Task: estimate the r2SCAN+rVV10 with HSE06 band edges result for F-43m InAs(110) on P-4m2 Si3Ge(112) [diamond structure (110)].
Answer: valence-band offset (InAs minus Si3Ge) -0.537 eV and conduction-band offset (InAs minus Si3Ge) -1.07 eV

Task: estimate the r2SCAN+rVV10 with HSE06 band edges result for the Sr4As2O(001)/tin dioxide (100) heterojunction.
Answer: valence-band offset (Sr4As2O minus SnO2) 2.78 eV and conduction-band offset (Sr4As2O minus SnO2) 1.68 eV

Q: What does r2SCAN+rVV10 with HSE06 band edges give for the ZrGeTe4(010)/AlGaAs2(100) [zincblende (110)] heterojunction?
A: The valence-band offset (ZrGeTe4 minus AlGaAs2) is 0.373 eV and the conduction-band offset (ZrGeTe4 minus AlGaAs2) is -0.739 eV.

Task: estimate the r2SCAN+rVV10 with HSE06 band edges result for Pnma MoO3(100) on Fm-3m Rb2S(110).
Answer: valence-band offset (MoO3 minus Rb2S) -2.47 eV and conduction-band offset (MoO3 minus Rb2S) -2.23 eV

Q: What does r2SCAN+rVV10 with HSE06 band edges give for the cubic gallium nitride (100)/K2HgO2(001) heterojunction?
A: The valence-band offset (GaN minus K2HgO2) is 1.93 eV and the conduction-band offset (GaN minus K2HgO2) is 1.65 eV.

Task: estimate the r2SCAN+rVV10 with HSE06 band edges result for the tetragonal hafnium oxide (001)/silicon(100) heterojunction.
Answer: valence-band offset (HfO2 minus Si) -4.35 eV and conduction-band offset (HfO2 minus Si) 0.839 eV
Measurements on the interface of Si with HfO2 find a valence band offset of 3.1 eV (in size, film, XPS) and a conduction band offset of 2 eV (in size, film, internal photoemission).

Task: estimate the r2SCAN+rVV10 with HSE06 band edges result for P4/nmm WO3(001) on Pnma Sb2S3(100).
Answer: valence-band offset (WO3 minus Sb2S3) -2.15 eV and conduction-band offset (WO3 minus Sb2S3) -2.27 eV

Q: What does r2SCAN+rVV10 with HSE06 band edges give for the NaScO2(10-14)/IGZO(11-20) heterojunction?
A: The valence-band offset (NaScO2 minus InGaZnO4) is -0.290 eV and the conduction-band offset (NaScO2 minus InGaZnO4) is 2.51 eV.

Task: estimate the r2SCAN+rVV10 with HSE06 band edges result for the SrZn2P2(0001)/cubic hafnium oxide (111) heterojunction.
Answer: valence-band offset (SrZn2P2 minus HfO2) 3.69 eV and conduction-band offset (SrZn2P2 minus HfO2) -0.298 eV

Task: estimate the r2SCAN+rVV10 with HSE06 band edges result for the ThCu2P2(0001)/hexagonal cadmium sulfide (10-10) heterojunction.
Answer: valence-band offset (ThCu2P2 minus CdS) 1.07 eV and conduction-band offset (ThCu2P2 minus CdS) -0.772 eV

Task: estimate the r2SCAN+rVV10 with HSE06 band edges result for the lead telluride (110)/silicon(110) heterojunction, lattice match 2.
Answer: valence-band offset (PbTe minus Si) 0.0471 eV and conduction-band offset (PbTe minus Si) -0.683 eV

Task: estimate the r2SCAN+rVV10 with HSE06 band edges result for the tellurium trioxide (11-20)/indium phosphide (110) heterojunction.
Answer: valence-band offset (TeO3 minus InP) -2.52 eV and conduction-band offset (TeO3 minus InP) -0.750 eV